Simulation summary

rev-vdW-DF2 run on Ru in place of one Mo atom 2.3 Å below the Mo/Si-terminated tetragonal MoSi2(110) surface finished: Ru height above the topmost atoms of the clean surface = -2.37 Å, off-site displacement of Ru = 0.06 Å, d_min(Ru–Si) = 2.56 Å, atoms-in-molecules (AIM) charge of ruthenium = -0.66 e, largest shift in a host atom's position = 0.08 Å